Calculated properties

When the reaction SiH3CH3(g) → SiH2CH3* + H* (dissociative adsorption) at two neighbouring rebonded atoms at a step's foot (bare Si and bare Si) on otherwise H-covered Si(001)-2×1 with rebonded SB steps (4.73 nm² cell) is calculated with r2SCAN+rVV10 (remark: not checked against measurements), the E_ads of the unreacted molecule (negative = bound) is -0.31 eV and the ΔE_rxn from the separated reactants to the product is -2.54 eV.